At the B3LYP-D4/C-PCM level, transition state 2 of the In(OH)F(H2O)-OIn(OH)2(H2O) + HF2⁻ reaction in aqueous solution (In–O scission, cluster model of In2O3) (3 further explicit waters, etchant at 1 mol/L, a path on which the metal first binds the new group; at this point: In-F forms) shows a In-O distance (bond to the leaving group) of 2.159 Å, a magnitude of the imaginary frequency of 103 cm-1, a In-F distance (forming bond) of 2.854 Å and an angle between the forming bond and the bond to the leaving group of 98 degrees.
According to B3LYP-D4/C-PCM, the intermediate in the aqueous cleavage of the In-O bond of In(OH)2(H2O)-OZn(OH)(H2O)2 (a cluster model of an oxide of In, Ga, Zn or Sn, such as IGZO or ITO) by HF with H3O⁺ (3 further explicit waters, etchant at 1 mol/L, its parts already together, a path on which the metal first binds the new group; at this point: with the bond whole and a new group other than water on the metal) has a In-O distance (bond to the leaving group) of 2.146 Å, a In-F distance (new bond) of 2.076 Å and an angle between the new bond and the bond to the leaving group of 167 degrees.